Simulation summary

Compound; System; Theory; Remark; Intrinsic coercive field for forward switching, from the steepest slope of the energy path [MV/cm]; Backward intrinsic coercive field (maximum-slope estimate from the switching path) [MV/cm]
polar orthorhombic (Pca2_1) ZrO2, Ce on 12.5% of cation sites, dopants filling adjacent cation planes in turn, planes normal to the polar phase's c axis; Zr28Ce4O64 simulation cell under stress-free conditions, homogeneous 180° switching through the Pbcm structure with oxygen crossing the metal-atom planes; r2SCAN; "the same calculation in r2SCAN+rVV10 missed its lab check; real films switch at far lower fields"; 13.6; 13.6
Hf0.5Zr0.5O2 (polar orthorhombic Pca2₁) doped with Gd on 6.25% of the cation sublattice and charge-balanced by vacancies on 1.56% of O sites; (111)-oriented film at +3% epitaxial strain, biaxial, one Hf15Zr15Gd2O63 special quasirandom structure, uniform switching through the t-phase; PBEsol; "the same calculation in r2SCAN+rVV10 missed its lab check; real films switch at far lower fields"; 13.3; 2.6
HfO2 (polar orthorhombic Pca2₁) doped with Ba on 3.12% of the cation sublattice and charge-balanced by vacancies on 1.56% of O sites; (111)-oriented film at -2% epitaxial strain, biaxial, one Hf31BaO63 special quasirandom structure, uniform switching through the t-phase; r2SCAN; "the same calculation in r2SCAN+rVV10 missed its lab check; the tetragonal structure is no minimum here, so the path may pass by others; real films switch at far lower fields"; 28.6; 11.7
polar orthorhombic (Pca21) HfO2; (001) film at -1% biaxial strain, uniform polarization reversal with oxygen crossing the cation planes, through Pbcm; r2SCAN; "the same calculation in r2SCAN+rVV10 missed its lab check; real films switch at far lower fields"; 18.8; 18.8
Y,Ga-codoped polar orthorhombic (Pca2_1) ZrO2 with Y on 6.25% and Ga on 6.25% of the cation sites and compensating vacancies on 3.12% of the O sites; stress-free, one Zr28Y2Ga2O62 SQS, homogeneous ferroelectric reversal, oxygen shifting across the cation planes via the Pbcm phase; r2SCAN; "the same calculation in r2SCAN+rVV10 missed its lab check; real films switch at far lower fields"; 14.8; 11.8
ZrO2 (polar orthorhombic Pca2₁) doped with Mg on 3.12% of the cation sublattice and charge-balanced by vacancies on 1.56% of O sites; (111) epitaxial film, biaxial strain of -3%, alloy modelled by one Zr31MgO63 SQS, spatially uniform switching where the spacer layers turn polar and the polar layers turn into spacers; r²SCAN+rVV10; "this method missed its lab check; real films switch at far lower fields"; 10.5; 7.1
Sn-doped polar orthorhombic (Pca2_1) ZrO2 with Sn on 6.25% of the cation sites and uncompensated vacancies on 1.56% of the O sites; σ = 0, Zr30Sn2O63 SQS (one configuration), homogeneous P reversal through P4_2/nmc; r²SCAN+rVV10; "this method missed its lab check; real films switch at far lower fields"; 7.2; 4.7
polar orthorhombic (Pca21) HfO2 with Ca on 3.12% of the cation sites and compensating vacancies on 1.56% of the O sites; (001) film at +3% biaxial strain, one quasi-random Hf31CaO63 cell, uniform polarization reversal with oxygen crossing the cation planes, through Pbcm; LDA; "the same calculation in r2SCAN+rVV10 missed its lab check; real films switch at far lower fields"; 16.7; 16.7
polar orthorhombic (Pca21) Hf0.5Zr0.5O2 with Y on 6.25% of the cation sites and compensating vacancies on 1.56% of the O sites; (001) film at +1% biaxial strain, one quasi-random Hf15Zr15Y2O63 cell, uniform polarization reversal with the polar and spacer layers swapping roles; PBEsol; "the same calculation in r2SCAN+rVV10 missed its lab check; real films switch at far lower fields"; 17.1; 22.3
wz-AlN:Sc (50 at.% of cations) with Sc in unbroken [0001] columns; mechanically free, Al24Sc24N48 cell, homogeneous polarity inversion along the layered hexagonal pathway; r²SCAN+rVV10; "this method missed its lab check; real films switch at far lower fields"; 6.7; 6.7
ZrO2 (polar orthorhombic Pca2₁) doped with Y on 6.25% of the cation sublattice and charge-balanced by vacancies on 1.56% of O sites; (111) epitaxial film, biaxial strain of -1%, alloy modelled by one Zr30Y2O63 SQS, spatially uniform switching where the spacer layers turn polar and the polar layers turn into spacers; r²SCAN+rVV10; "this method missed its lab check; real films switch at far lower fields"; 7.2; 5.4
wurtzite Al0.75Sc0.25N with 8.33% Ga on the cation sublattice; (0001)-oriented film at -1% epitaxial strain, biaxial, one Al32Sc12Ga4N48 special quasirandom structure, uniform switching through the hexagonal layered (h-BN-type) phase; r²SCAN+rVV10; "this method missed its lab check; real films switch at far lower fields"; 32.0; 31.4